{"formula": "ReSSe", "sg": "F4̄3m, no. 216", "xc": "PET-MAD-S 1.6 (machine-learned potential)", "V/N [Å³ per atom]": 18.9}